Formula & Space group & Case & Theory & Remark & Mean density of states in a window of roughly ±0.2 eV centred on E$_{F}$ [states/eV per atom] \\
\hline
NaNiO$_{2}$ & Pmmn & (010) surface, 4.5 Å thick & r2SCAN+rVV10 & doubtful: the average over energy may be far from the value at the Fermi level itself, and can even change the other way & 0.366 \\
Pt$_{2}$PdB & Cmcm & (100) surface, 6.7 Å thick & LDA & doubtful & 0.443 \\
CaPtZn$_{3}$ & Cmcm & (110) surface, 20.5 Å thick & PBEsol & - & 0.399 \\
W$_{5}$Mo$_{4}$ & C2/m & (100) surface, 9.4 Å thick & HSE06 & - & 0.822 \\